Computed values

| Crystal | Space group | System | Method | Remark | Result |
|---|---|---|---|---|---|
| HfSiC2 | Pmc21 | - | PET-OMat-S (machine-learned potential) | - | cell volume per atom 12.8 A^3/atom |
| Mg-Hf-Ag compound Mg5HfAg4 | P4/mmm | V(Ag)^0 (12-fold site), vs. pure elements, 40 atoms/cell | DFT-PBEsol | - | ΔE_f 0.95 eV |
| 1T-TaS2 | - | - | rev-vdW-DF2 | - | computed band gap 0.00 eV |
| Ta-W-Ru compound Ta3WRu2 | Imma | (001) face, 13.4-Å-thick slab | DFT-PBEsol | - | average DOS within approximately ±0.2 eV of the Fermi level 0.684 states/eV per atom |
| ScHf3Pt2 | Pmc21 | - | DFT-HSE06 | - | average DOS within approximately ±0.4 eV of the Fermi level 0.383 states/eV per atom |
| Mg-Au-Ag compound Mg2Au3Ag4 | C2/m | Au(Mg)^0, 36-atom supercell | DFT-r2SCAN | - | mean outward relaxation of the nearest neighbours around the defect 0.011 Å; maximum host-atom displacement 0.052 Å |
| Sb2AsS2 | C2/m | Ru substituting for Sb (3-fold site), 1 in 12 | PBEsol+DMFT | - | maximum dynamically screened moment of a d shell in the paramagnetic state 0.256 μ_B; maximum short-time (τ = 0) d-shell moment 1.380 μ_B |
| Hf3Nb4C2N5 | P1 | O(N) (site 3 of 5), substitution level 1/10 | r²SCAN+rVV10 | doubtful: the cells may differ in a second way, such as a distortion that only some of them made, so their differences needn't come from the stated change | average DOS within approximately ±0.4 eV of the Fermi level 0.280 states/eV per atom |